| Formula | Symmetry | Method | Result |
|---|---|---|---|
| AgTiO3 | P-1 | r²SCAN | gap slope with pressure -27.2 meV/GPa; calculated gap slope with log volume 2.64 eV; calculated least direct gap slope with log volume 1.93 eV; log moment slope with log volume 0.37; hydrostatic bulk modulus 96.8 GPa |
| Rb2NaPaS4 | P2/m | r2SCAN+SOC | valence spin splitting 0.00 meV; valence spin splitting coefficient α 0.00 eV Å; conduction spin splitting 0.00 meV; conduction spin splitting coefficient α 0.00 eV Å |